the reactant complex of the gas-phase abstraction Sc(Me-amd)3 + CH3 → Sc(CH3NC(CH3)NCH2)(Me-amd)2 + CH4, doublet; Me-amd: N,N'-dimethylacetamidinate
functional: r2SCAN-D4//ωB97X-D3(BJ)
remark: not checked against measurements
enthalpy at 298 K relative to the separated reactants: -8.2 kJ/mol

encounter complex for gas-phase conversion of RuHCl(CO)3 and BH3 into RuH2(CO)3 and BH2Cl by ligand exchange, multiplicity = 1
functional: r2SCAN-D4//ωB97X-D3(BJ)
remark: not checked against measurements
enthalpy at 298 K relative to the separated reactants: -72.5 kJ/mol

reactant complex of the gas-phase oxygen transfer Ru(CH2CHCHCH2)(CO)2 + N2O → RuO(CH2CHCHCH2)(CO)2 + N2, multiplicity = 1
functional: ωB97M-V//ωB97X-D3(BJ)
remark: not checked against measurements
enthalpy at 298 K relative to the separated reactants: -30.9 kJ/mol

reactant complex of the gas-phase ligand exchange Cu(acac)2 + SiH(CH3)3 → CuH(acac) + Si(CH3)3(OC(CH3)(CHC(CH3)(O))), doublet; acac: acetylacetonate
functional: ωB97M-V//ωB97X-D3(BJ)
remark: not checked against measurements
enthalpy at 298 K relative to the separated reactants: -24.8 kJ/mol

the reactant complex of the gas-phase reaction Hf(CH3)2Cp2 + Si(OH)3(Si(OH)3) → Hf(Si(OH)3)(CH3)2Cp + Si(OH)3(cyclo[CHCHCHCHCH]), singlet; second reactant: a molecular model of an oxygen vacancy, which is an Si-Si bond; surface modeled: silica
functional: PW6B95-D3(BJ)//ωB97X-D3(BJ)
remark: not checked against measurements
enthalpy at 298 K relative to the separated reactants: -29.2 kJ/mol

reactant complex of the gas-phase ligand exchange TaH3Cp2 + Al(CH3)3 → TaH2(CH3)Cp2 + AlH(CH3)2, multiplicity = 1
functional: PW6B95-D3(BJ)//ωB97X-D3(BJ)
remark: not checked against measurements
enthalpy at 298 K relative to the separated reactants: -77.4 kJ/mol

product-side complex on the gas-phase ligand-exchange pathway from ReF6 + Al(CH3)2Cl to ReClF5 + Al(CH3)2F, spin multiplicity 2
functional: r2SCAN-D4//ωB97X-D3(BJ)
remark: not checked against measurements; strong spin-orbit coupling is left out
enthalpy at 298 K relative to the separated reactants: -74.1 kJ/mol

intermediate of the gas-phase reaction Ru(C2H5)Cp(CO)2 + Si(OH)3(Si(OH)3) → Ru(Si(OH)3)(C2H5)(CO)2 + Si(OH)3(cyclo[CHCHCHCHCH]), singlet, whose only reacting bonds are the old Ru-C and the new Ru-Si; second reactant: a molecular model of an oxygen vacancy, which is an Si-Si bond; surface modeled: silica
functional: ωB97M-V//ωB97X-D3(BJ)
remark: not checked against measurements
enthalpy at 298 K relative to the separated reactants: 96.8 kJ/mol

product-side complex on the gas-phase ligand-exchange pathway from PtCl2(CO)2 + Al(C2H5)3 to Pt(C2H5)Cl(CO)2 + Al(C2H5)2Cl, multiplicity = 1
functional: PBE0-D3(BJ)//ωB97X-D3(BJ)
remark: not checked against measurements
enthalpy at 298 K relative to the separated reactants: -199.0 kJ/mol

product-side complex on the gas-phase ligand-exchange pathway from WBr5 + Al(CH3)3 to W(CH3)Br4 + Al(CH3)2Br, spin multiplicity 2
functional: PW6B95-D3(BJ)//ωB97X-D3(BJ)
remark: not checked against measurements; strong spin-orbit coupling is left out
enthalpy at 298 K relative to the separated reactants: -149.6 kJ/mol

reactant adduct of the vapor-phase abstraction step Ga(C2H5)3 + CH3 → Ga(CH3CH)(C2H5)2 + CH4, spin multiplicity 2
functional: ωB97M-V//ωB97X-D3(BJ)
remark: not checked against measurements
enthalpy at 298 K relative to the separated reactants: -21.6 kJ/mol

reactant complex of the gas-phase abstraction Ru(CH2CHCHCH2)(PhEt) + NH2 → Ru(cyclo[C(CHCH3)CHCHCHCHCH])(CH2CHCHCH2) + NH3, doublet; PhEt: ethylbenzene
functional: PBE0-D3(BJ)//ωB97X-D3(BJ)
remark: not checked against measurements
enthalpy at 298 K relative to the separated reactants: -18.7 kJ/mol

product-side complex on the gas-phase ligand-exchange pathway from WOF4 + Al(C2H5)3 to WO(C2H5)F3 + Al(C2H5)2F, multiplicity = 1
functional: PBE0-D3(BJ)//ωB97X-D3(BJ)
remark: not checked against measurements
enthalpy at 298 K relative to the separated reactants: -168.5 kJ/mol

reactant adduct in the vapor-phase protolysis step Ga(CH3)2(NH2) + NH3 → Ga(CH3)(NH2)2 + CH4, multiplicity = 1
functional: r2SCAN-D4//ωB97X-D3(BJ)
remark: not checked against measurements
enthalpy at 298 K relative to the separated reactants: -61.5 kJ/mol

the product complex of the gas-phase ligand exchange MoF6 + GeH4 → MoHF5 + GeH3F, singlet
functional: ωB97M-V//ωB97X-D3(BJ)
remark: not checked against measurements
enthalpy at 298 K relative to the separated reactants: 17.4 kJ/mol

precursor complex of the gas-phase proton-transfer ligand exchange Cu(acac)2 + (CH3)2NNH2 → Cu(CH3N(CH3)NH)(acac) + Hacac, doublet; Hacac: acetylacetone (enol), acac: acetylacetonate
functional: r2SCAN-D4//ωB97X-D3(BJ)
remark: not checked against measurements
enthalpy at 298 K relative to the separated reactants: -54.5 kJ/mol